Calculated properties

At the optPBE-vdW level, Ca$_{5}$SrP$_{3}$At$_{3}$ [#8] (P = 6 GPa) shows a theoretical smallest valence-to-conduction band gap at the same k-point of 1.722 eV.

At the HSE06+D3(BJ) level, Pt$_{3}$ZrS$_{8}$ [#164] shows a theoretical smallest valence-to-conduction band gap at the same k-point of 1.506 eV, a hole eff. mass (directional harmonic avg.) of 0.782 m0, an arithmetic mean of the Voigt and Reuss shear moduli of 31.01 GPa, a Young's modulus (Voigt–Reuss–Hill average) of 77.65 GPa, an elastic tensor component C$_{11}$ of 161.3 GPa and an elastic tensor component C$_{12}$ of 51.39 GPa.

According to HSE, Al$_{3}$In$_{3}$NP$_{5}$ [#156] (P = 3 GPa) has a theoretical smallest valence-to-conduction band gap at the same k-point of 0.358 eV.

According to r²SCAN+D3(BJ), SrAg2SeTe [P3m1] has a theoretical smallest valence-to-conduction band gap at the same k-point of 0.786 eV.